ThPd2B2C (I4/mmm): theory against experiment

Superconducting temperature
- calculated, anisotropic Eliashberg theory in PBEsol: 12 K
- calculated, isotropic Eliashberg theory in PBEsol: 10 K
- experiment: 14.5 K (LuNi2B2C type)
- experiment: 14 K

Band gap
- calculated, r²SCAN: 0.00 eV
- experiment: 0 eV (LuNi2B2C type, a metal, no gap)